delafossite CuYO2 [R-3m]; PBE; calculated minimum direct energy gap 2.805 eV
Ga3SbS4 [I4/mmm, no. 139], ε_biax = -4.5% in the (001) plane; PBEsol (remark: doubtful); electronic density of states near the Fermi level (within about 0.2 eV) 0.357 states/eV per atom
ScGa5N6 [R3, no. 146]; GFN1-xTB (tight binding); lowest optical-branch frequency at the BZ center (negative for an imaginary mode) 84.09 cm^-1
Al5CuNiPt2 [P3m1, no. 156], at 3 gigapascals; PBE; volume 16.3 Å^3/atom
rhombohedral Bi2Se3, ε_biax = +1.6% in the (0001) plane; PBEsol+D3(BJ); energy relative to the unstrained structure 3.525 meV per atom; half-trace of the in-plane stress tensor (compression negative) 1.334 GPa
SnTiBa2O6 [P4/mmm, no. 123], -1.2% [001] uniaxial strain; SCAN (remark: doubtful); directional harmonic mean hole mass ⟨1/m_h*⟩⁻¹ 1.157 m0
Cd2PI [R3m, no. 160], ε_biax = -1% in the (0001) plane; PBE+D3(BJ); strain component in the direction normal to (0001) 0.590 %
AuCuHg2Si2 [F222], at 5 GPa; PBE; electronic density of states near the Fermi level (within about 0.2 eV) 0.350 states/eV per atom
ordered ZnS0.75Se0.25 [Pm, no. 6], -0.75% [001] uniaxial strain; PBEsol; directional harmonic mean hole mass ⟨1/m_h*⟩⁻¹ 0.394 m0; energy relative to the unstrained structure 0.346 meV per atom; uniaxial stress (tension positive) -0.670 GPa
Pt3Pd3Si2 [Pmmm, no. 47]; LDA; electronic density of states near the Fermi level (within about 0.2 eV) 0.314 states/eV per atom
Sn2CoMnO6 [R3, no. 146], ε_biax = +1.5% in the (0001) plane; CHGNet 0.3.0 (machine-learned potential) (remark: not the ground state); energy relative to the unstrained structure 2.986 meV per atom; half-trace of the in-plane stress tensor (compression negative) 2.675 GPa
Zn2MgO3 [Imm2, no. 44], at 10 gigapascals; mBJ (remark: doubtful); directional harmonic mean hole mass ⟨1/m_h*⟩⁻¹ 1.221 m0
MoSTe [P-3m1, no. 164]; GW (G0W0 from LDA); calculated minimum direct energy gap 1.679 eV
Sn2Ag3Cu3 [P4mm, no. 99]; PBE; volume 17.4 Å^3/atom
SnHfSe2Te2, ultrathin sheet, biaxial strain ε_∥ = +3%; PBE; mean nearest-neighbour distance 2.753 angstrom; distance between the outermost atomic planes 3.371 angstrom; minimum first-shell distance around Sn 2.797 angstrom; longest Sn–neighbour distance in the first coordination sphere 3.327 angstrom
TiCl4 [P2/c, no. 13], in the unit cell of ZrCl4; PBE+D3(BJ); lowest optical-branch frequency at the BZ center (negative for an imaginary mode) 32.37 cm^-1; mean electronic dielectric constant ε_∞ 3.555; n_∞ (orientational average) 1.885
Co2CuO2S2 [Imma, no. 74], -0.5% [001] uniaxial strain; PBEsol; energy relative to the unstrained structure 0.106 meV per atom; uniaxial stress (tension positive) -0.518 GPa
Mn2PCl [Cm, no. 8]; PBE; lattice parameter a 6.818 angstrom; unit-cell edge length b 3.506 angstrom; lattice constant c 6.303 angstrom; crystallographic density D_x 3.900 g/cm3; mean nearest-neighbour distance 2.359 angstrom; cell angle beta (conventional cell) 94.88 degrees
CoAg2Al3 [P3m1], -3% uniaxial strain along [1-100]; EAM (force field) (remark: doubtful: it relaxed to a cell whose proportions differ from the given one's by over 8%); energy relative to the unstrained structure 5.459 meV per atom; uniaxial stress (tension positive) -3.642 GPa
Zr2PbBaO6 [Pmm2, no. 25]; PBEsol; lattice parameter a 4.165 angstrom; unit-cell edge length b 8.324 angstrom; lattice constant c 4.201 angstrom; crystallographic density D_x 7.103 g/cm3; mean nearest-neighbour distance 2.180 angstrom; minimum first-shell distance around Ba 2.854 angstrom
MnAgP [P-62m, no. 189]; MACE-MPA-0 (machine-learned potential) (remark: without LO-TO splitting); maximum zone-center phonon frequency (no LO-TO splitting) 283 cm^-1
Al3Ti4C6 [P6_3/mmc, no. 194]; MACE-MPA-0 (machine-learned potential); B_0 227 GPa
Ta [Im-3m]; PW91; B_0 204 GPa [expt.: bulk modulus 196 GPa (bcc, single crystal, 300 K, adiabatic)]
Zr2CN [C2/m], +2.4% biaxial strain in the (001) plane; r2SCAN; calculated VBM–CBM gap 0.00 eV